Simulation summary

When Ca2FeO4 (space group P21/c) is calculated with r2SCAN+U (remark: the magnetic order is undecided), the magnetization M is 0.6 μB/atom.

We ran r²SCAN on tetragonal Nb4PRh (space group P4/mcc) and found that its magnetization M is 0.0 μB/atom.

When Na2MoF6 (space group P-31m) is calculated with r2SCAN+U (remark: the magnetic order is undecided), the magnetization M is 0.2 μB/atom.

We ran GGA-PBE on monoclinic barium gadolinium fluoride (space group C2/c) and found that its magnetization M is 0.0 μB/atom.

We ran r²SCAN on CrBr2 (space group C2/m) and found that its magnetization M is 0.0 μB/atom.

We ran r²SCAN on α-MnS (space group Fm-3m) and found that its magnetization M is 0.0 μB/atom.

We ran GGA-PBE on triclinic As2PbS12 (space group P1) and found that its magnetization M is 0.0 μB/atom.

When AlSbO4 (space group P21212) is calculated with r²SCAN, the magnetization M is 0.0 μB/atom.

When trigonal GaIY (space group P-3m1) is calculated with r2SCAN+D4, the magnetization M is 0.0 μB/atom.

We ran r²SCAN on orthorhombic SiTaV (space group Pnma) and found that its magnetization M is 0.0 μB/atom.

When rhombohedral CdF6InLi (space group R3) is calculated with r²SCAN, the magnetization M is 0.0 μB/atom.

We ran HSE06+D3 on monoclinic CuHgISe (space group P2/m) and found that its magnetization M is 0.0 μB/atom.